First-principles data

r²SCAN+rVV10 run on RhOSe (space group Iba2) finished: energy of formation = -0.60 eV/atom
r²SCAN+rVV10 run on GaCl₂F (space group P1̄) finished: volume = 21.4 Å³/atom